{"formula": "TiCrSi", "sg": "Pnma, no. 62", "xc": "r2SCAN", "remark": "With all its spins parallel, the crystal lies 31 meV per spin above this order in r2SCAN, which is far less than in the model. So its spins don't follow the model, and none of these values can be relied on", "Neel temperature [K]": 1210, "mean field temperature [K]": 1720, "Curie Weiss temperature [K]": -1410, "magnon bandwidth [meV]": 634, "fastest magnon speed [km/s]": 200}
{"formula": "La2Ni3CuAs4", "sg": "P-4m2, no. 115", "xc": "r2SCAN", "band centre from the Fermi level (filled shells, Cu 3d) [eV]": -3.46, "electrons per atom (filled shells, As 4s)": 1.6, "band centre from the Fermi level (filled shells, As 4s) [eV]": -11.66, "electrons per atom (filled shells, As 4p)": 3.7, "band centre from the Fermi level (filled shells, As 4p) [eV]": -4.02}
{"formula": "RbAuCl4", "sg": "C2/c, no. 15", "xc": "r2SCAN+rVV10", "hole mass (along b) [m_e]": 2.8, "hole mass (at 2° from the normal to the bc plane) [m_e]": 6.4, "hole mass (at 2° from c) [m_e]": 7.9}
{"formula": "CaSn2S4", "sg": "Pnma", "xc": "r2SCAN+rVV10", "electron density of states mass [m_e]": 1.8, "effective density of conduction states at 300 K [per cm³]": 6.3e+19, "distance to the next conduction band [eV]": 0.00, "hole mass [m_e]": 1.6, "hole density of states mass [m_e]": 4.3, "effective density of valence states at 300 K [per cm³]": 2.3e+20}
{"formula": "Ca3Pt4Ge4", "sg": "Immm", "xc": "r2SCAN", "states at Fermi level with spin-orbit coupling [per eV per atom]": 0.41}
{"formula": "Na2NiCoF6", "sg": "P2_1/c, no. 14", "xc": "r2SCAN+U", "Curie temperature [K]": 84, "mean field temperature [K]": 118, "Curie Weiss temperature [K]": -111, "magnon bandwidth [meV]": 31, "spin wave stiffness [meV Å²]": 295, "exchange stiffness [pJ/m]": 1.0}
{"formula": "Cu3TeS2", "sg": "C2/m, no. 12", "xc": "r2SCAN", "mean Bader charge (Cu) [e]": 0.48, "mean Bader charge (Te) [e]": 0.08, "mean Bader charge (S) [e]": -0.75}
{"formula": "TiNbGe", "sg": "I4/mmm, no. 139", "xc": "r2SCAN", "mean Bader charge (Ti) [e]": 1.28, "mean Bader charge (Nb) [e]": 0.34, "mean Bader charge (Ge) [e]": -1.62}
{"formula": "Ta2NbMoB4", "sg": "Amm2, no. 38", "xc": "r2SCAN", "width of hyperbolic range [eV]": 0.00, "mean interband ε2 from 800 to 2500 nm": 33}
{"formula": "ScCuGe", "sg": "P-62m, no. 189", "xc": "r2SCAN", "interband ε2 (0.5 eV)": 19, "interband ε2 (0.75 eV)": 23, "interband ε2 (1 eV)": 26, "interband ε2 (1.25 eV)": 27, "interband ε2 (1.5 eV)": 23, "interband ε2 (2 eV)": 19}
{"formula": "NaMgPuCl6", "sg": "P-31c, no. 163", "xc": "r2SCAN+U", "energy above hull [meV/atom]": 24, "density [g/cm³]": 3.49}
{"formula": "CaAu4Al4", "sg": "P4_2/nmc, no. 137", "xc": "r2SCAN", "field gradient Vzz (Ca) [×10²¹ V/m²]": -2.28, "field gradient's asymmetry (Ca)": 0.00, "quadrupole coupling size (Ca) [MHz]": 2.25, "highest NQR line (Ca) [MHz]": 0.483, "field gradient Vzz (Al) [×10²¹ V/m²]": 0.92, "field gradient's asymmetry (Al)": 0.47}